Calculated properties

r²SCAN+U run on K1 O9 Si2 V3 [No. 194] finished: nearest neighbours (Si–O) = 1.63 Å, nearest neighbours (V–O) = 1.92 Å, nearest neighbours (K–O) = 2.76 Å
r2SCAN run on SmCoGa5 [P4/mmm] finished: electrons per atom (filled shells, Ga 4p) = 2.0, band centre from the Fermi level (filled shells, Ga 4p) = -3.51 eV
r2SCAN run on Ba5Zn5Ga2 [C2/m] finished: nearest neighbours (Zn–Ga) = 2.50 Å, nearest neighbours (Ba–Zn) = 3.40 Å, nearest neighbours (Ba–Ga) = 3.42 Å
r2SCAN run on Fe1 Sc3 [No. 71] finished: resistivity times mean free path along worst axis = 48.7 ×10⁻¹⁶ Ω m²
HSE06 run on F4 Mn3 O2 [No. 12] finished: sizes of the largest moments within atomic spheres (Mn) = 4.21 μB
r²SCAN+rVV10 run on Mg1 Sn1 Te2 [No. 166] finished: mean Bader charge (Mg) = 1.62 e, mean Bader charge (Sn) = 0.76 e, mean Bader charge (Te) = -1.19 e
r2SCAN run on Ir1 Rh1 Sc2 [No. 123] finished: absorption of a small sphere in water (400 to 700 nm) = 23 μm²/μm³, absorption of a small sphere in water (700 to 1350 nm) = 4.4 μm²/μm³
r2SCAN run on TaRh2Ir8 [C2/m] finished: states at the Fermi level per eV per atom of its element (Ta 5d) = 0.37, states at the Fermi level per eV per atom of its element (Rh 4d) = 1.11, states at the Fermi level per eV per atom of its element (Ir 5d) = 0.83